First-principles data

| compound | symmetry | theory | isotropic aggregate VP [km/s] | polycrystalline shear wave velocity [km/s] | elastic-constant Debye temperature TD [K] |
|---|---|---|---|---|---|
| cubic BaIrGe (barium iridium germanide) | P213 | PET-MAD-S 1.6 (machine-learned potential) | 3.567 | 1.646 | 187.2 |
| CoNi2 | C2/c | DFT (PBEsol) | 6.470 | 3.551 | 540.1 |
| tetragonal Fe-Pd-Zn compound FePd2Zn | P4/mmm | DFT (PBEsol) | 5.243 | 2.729 | 382.0 |
| monoclinic FeCo4Ge (iron cobalt germanide) | C2/m | DFT (PBEsol) | 5.944 | 2.976 | 448.7 |
| Cd2Si2As3P | C2 | DFT (PBEsol) | 4.892 | 2.652 | 310.1 |
| Ir4CuPd3 | C222 | hybrid DFT (HSE06) | 5.097 | 2.665 | 369.0 |
| cubic Mg-Y-Ni-Cu compound MgYNiCu | F-43m | SevenNet-l3i5 (machine-learned potential) | 4.395 | 2.030 | 262.1 |
| monoclinic Ni-Pt-Al compound Ni7PtAl4 | Pm | DFT (PBEsol) | 5.794 | 2.817 | 415.6 |
| cubic Mg-In-Bi compound MgInBi | F-43m | PET-OMAD-S (machine-learned potential) | 2.488 | 0.859 | 94.90 |
| monoclinic Sc2TaBC | C2 | DFT (PBEsol) | 6.063 | 3.602 | 481.4 |
| Pd8TeS | P-4 | DFT (PBEsol) | 4.554 | 1.987 | 267.8 |
| ZrTiB | Cm | hybrid DFT (HSE06) | 6.937 | 4.051 | 542.8 |